r²SCAN+rVV10 on rescaled r²SCAN geometries gives interstitial B in Nb4N3 (I4/mmm) (under 1 bar each of B2H6 and H2, if no compound forms) (remark: not checked against measurements; beyond the dilute limit, so only a formal value) a log₁₀ c_eq (dissolved B atoms per host atom, T = 100 °C) of 16.3, a log₁₀ c_eq (dissolved B atoms per host atom, T = 400 °C) of 10.9 and a log₁₀ c_eq (dissolved B atoms per host atom, T = 800 °C) of 8.5.
PBEsol on rescaled r²SCAN geometries gives one boron atom captured by a single vacancy in Hf (P63/mmc, no. 194) (equilibrium vacancies, 1 bar B2H6 + 1 bar H2, compound formation excluded) (remark: not checked against measurements; a site further from the vacancy may bind it more) a log₁₀ c_eq (dissolved B atoms per host atom, T = 100 °C) of -19.4, a log₁₀ c_eq (dissolved B atoms per host atom, T = 400 °C) of -8.1 and a log₁₀ c_eq (dissolved B atoms per host atom, T = 800 °C) of -2.8.